O/β-Si3N4(0001) (6.0 OH nm⁻², 6.0 NH nm⁻²), coverage 0.67 per nm² | r2SCAN+rVV10 (remark: not checked against measurements; the surface is metastable, as it has a lower form; a bond of the surface opens) | adsorption energy, defined as E(adsorbate/surface) − E(surface) − E(free adsorbate): -2.40 eV | energy of adsorption from half an isolated O2 molecule: 0.43 eV
MoCl5 adsorbed on the fluorinated m-HfO2(-111) surface with a surface F density of 18.3 nm⁻², coverage 0.76 per nm², intact | RPBE-D3//r2SCAN+rVV10 (remark: not checked against measurements; the surface is metastable, as it has a lower form; a bond of the surface opens) | adsorption energy, defined as E(adsorbate/surface) − E(surface) − E(free adsorbate): -0.31 eV